First-principles data

* cubic O₃W, +2.25% shear, axes [001] and [110]: HSE06 (remark: without LO-TO splitting) highest phonon wavenumber at q = 0 (without LO–TO splitting) 589 cm^-1
* TiAg2Sb (space group P4/mmm): PET-OMAD-S (machine-learned potential) (remark: without LO-TO splitting) highest phonon wavenumber at q = 0 (without LO–TO splitting) 238 cm^-1
* 3R-InSe, +3% shear, axes [11̄00] and [0001]: rVV10 E_strain 0.920 meV/atom, shearing stress 0.333 GPa
* Ga2AlPSb2 (space group P3m1), -2% biaxial strain in the (10-10) plane: SCAN density of states N(E) averaged over approximately EF ± 0.2 eV 0.033 states/eV per atom
* orthorhombic Mo₂P₄TaTi (space group Pmm2): r²SCAN+SOC average volume per atom 14.9 Å³ per atom
* tetragonal Cd₂ISb (space group I4̄2d): PET-MAD-S 1.6 (machine-learned potential) average volume per atom 37.9 Å³ per atom
* rhombohedral AcCsSeTe (space group R3m), uniaxially strained by +1% along [112̄0]: r²SCAN+D4 static k value 10.8
* SnCd4Se5 (space group I-4): HSEsol calculated band gap 1.81 eV
* tetragonal Mg₂Se₂TeZn (space group I4̄m2): PBEsol directionally averaged hole effective mass (harmonic mean) 0.664 mₑ, Hill-averaged shear modulus GH 15.60 GPa, E_VRH 42.19 GPa, c11 75.83 GPa, c12 25.71 GPa
* triclinic ordered AgIn₀.₅Ga₀.₅S₀.₅Se₁.₅ (space group P1): PBEsol (remark: without LO-TO splitting) highest phonon wavenumber at q = 0 (without LO–TO splitting) 320 cm^-1
* Au2CdSiTe4 (space group I-42m), on the lattice of Au2ZnSiTe4: HSE06 calculated band gap 0.51 eV
* tetragonal Co₈LuYb₃ (space group P4̄m2): HISS magnetic moment per atom 0.91 Bohr magnetons per atom
* cubic Al₄Mn (space group Im3̄m), fixed MnGa₄ cell: PBEsol+DMFT calculated band gap 0.00 eV
* orthorhombic ordered Ga₀.₅Al₁.₅NAs (space group Cmm2): r2SCAN average volume per atom 15.8 Å³ per atom
* orthorhombic AsIn₆P₅ (space group Pmm2): GFN1-xTB (tight binding) average volume per atom 26.8 Å³ per atom
* NaCl-type BrTl: HSE06 (remark: without LO-TO splitting) highest phonon wavenumber at q = 0 (without LO–TO splitting) 47 cm^-1 [expt.: BrTl (Pm-3m): zone-centre TO phonon = 43 cm⁻¹ (table mostly at 300 K)]